Relaxed structures from a DFT study of B on Sc's site in ScAl7N8 (Cm)

They can include metastable forms and reference structures, such as a clean host or a free molecule. Learned potentials proposed many of the starting structures, and made any amorphous part.

A periodic cell (Al28BN32Sc3, charge +1, net moment 1 μB), relaxed in HSE06:
64
Lattice="-5.0116 6.3218 5.4805 5.0116 6.3218 -5.4805 -5.0257 6.3218 -5.484" pbc="T T T"
Al 0.012 11.135 -8.278
N -0.62 9.554 -7.467
Al -2.511 9.501 -7.34
Al -2.46 12.644 -7.292
N -0.538 12.644 -7.264
Al -2.511 15.787 -7.34
N -2.799 6.322 -5.479
Al -0.011 6.322 -5.471
N 1.891 6.322 -5.464
B 4.572 6.323 -5.464
Al -4.987 9.392 -5.493
N -3.032 9.49 -5.47
Sc -0.033 9.529 -5.484
N 2.051 9.458 -5.47
N -2.994 12.644 -5.471
N -3.032 15.798 -5.47
Al -4.987 15.897 -5.492
N -5.544 7.642 -4.7
N -5.544 17.646 -4.699
Al 2.518 7.867 -4.568
N -0.601 7.828 -4.52
Al -2.484 7.931 -4.518
N -5.593 10.887 -4.508
Al -2.479 11.093 -4.515
Al -2.479 14.195 -4.515
N -5.593 14.401 -4.508
N -0.583 11.181 -4.398
Al -5 7.831 -2.797
N -3.097 4.732 -2.729
Al 0.028 4.762 -2.745
N 1.951 4.765 -2.748
N -3.097 7.912 -2.729
Al 0.028 7.882 -2.745
N 1.951 7.879 -2.748
Al -4.985 11.012 -2.74
N -3.066 11.065 -2.699
N -3.066 14.223 -2.699
Al -4.985 14.276 -2.74
Al 0.026 11.097 -2.616
N -5.632 9.413 -1.987
N -0.614 6.322 -1.928
Al -7.464 12.644 -1.875
N -5.553 12.644 -1.854
Al -2.449 3.166 -1.819
N -0.531 3.174 -1.821
Al -2.505 6.322 -1.842
Al -2.449 9.479 -1.819
N -0.531 9.47 -1.821
Al -2.532 12.644 -1.778
N -0.552 12.644 -1.511
N -2.998 6.322 0.033
Sc -0.044 6.322 0.025
Sc -5.045 9.438 -0.004
N -2.961 9.509 0.011
Al -4.968 6.322 0.078
Al -2.493 11.099 0.913
Al -2.462 4.698 0.957
Al -2.462 7.946 0.957
Al -7.496 11.035 0.963
N -5.613 11.138 0.96
N -5.595 7.786 1.083
N -3.081 4.751 2.771
N -3.081 7.894 2.771
Al -4.985 7.87 2.865

A periodic cell (Al28BN32Sc3, charge +1, net moment 1 μB), relaxed in DD-RSH-CAM with forces of up to 0.16 eV/Å left:
64
Lattice="-5.0116 6.3218 5.4805 5.0116 6.3218 -5.4805 -5.0257 6.3218 -5.484" pbc="T T T"
Al 0.012 11.137 -8.277
N -0.621 9.555 -7.468
Al -2.511 9.502 -7.341
Al -2.458 12.644 -7.292
N -0.538 12.644 -7.262
Al -2.511 15.786 -7.341
N -2.791 6.322 -5.48
Al -0.008 6.322 -5.469
N 1.89 6.322 -5.464
B 4.562 6.323 -5.464
Al -4.986 9.392 -5.495
N -3.03 9.49 -5.47
Sc -0.031 9.527 -5.482
N 2.053 9.458 -5.47
N -2.99 12.644 -5.47
N -3.03 15.798 -5.47
Al -4.987 15.897 -5.495
N -5.549 7.643 -4.699
N -5.549 17.645 -4.699
Al 2.514 7.866 -4.568
N -0.603 7.826 -4.521
Al -2.481 7.934 -4.515
N -5.593 10.886 -4.509
Al -2.477 11.094 -4.513
Al -2.477 14.194 -4.513
N -5.593 14.402 -4.508
N -0.583 11.181 -4.395
Al -4.999 7.829 -2.796
N -3.098 4.733 -2.728
Al 0.027 4.765 -2.748
N 1.949 4.766 -2.748
N -3.098 7.911 -2.729
Al 0.027 7.88 -2.748
N 1.949 7.879 -2.748
Al -4.986 11.01 -2.741
N -3.068 11.065 -2.699
N -3.068 14.224 -2.699
Al -4.986 14.278 -2.741
Al 0.027 11.094 -2.614
N -5.632 9.411 -1.987
N -0.615 6.322 -1.929
Al -7.462 12.644 -1.881
N -5.555 12.644 -1.854
Al -2.447 3.165 -1.82
N -0.532 3.176 -1.822
Al -2.505 6.322 -1.842
Al -2.447 9.479 -1.82
N -0.531 9.469 -1.822
Al -2.538 12.644 -1.777
N -0.557 12.644 -1.512
N -2.996 6.322 0.034
Sc -0.04 6.322 0.023
Sc -5.042 9.44 -0.002
N -2.959 9.508 0.01
Al -4.968 6.322 0.083
Al -2.497 11.1 0.912
Al -2.459 4.696 0.957
Al -2.459 7.948 0.957
Al -7.493 11.032 0.966
N -5.615 11.14 0.959
N -5.594 7.785 1.085
N -3.081 4.75 2.771
N -3.08 7.895 2.771
Al -4.984 7.872 2.866
